DFT results

Calculations on a V_N–O complex near the Si₃N₄/polar GaN interface (Si₃N₄/GaN interface #1 (Ga-polar, (0001)), 1.5 Å on the amorphous Si₃N₄ side) with HSE06 hybrid DFT (remark: one site in one model; this method missed its lab check) yield an isotropic Ga-69 hyperfine coupling constant of the atom with the largest spin density, charge state 0 of 3090.7 MHz.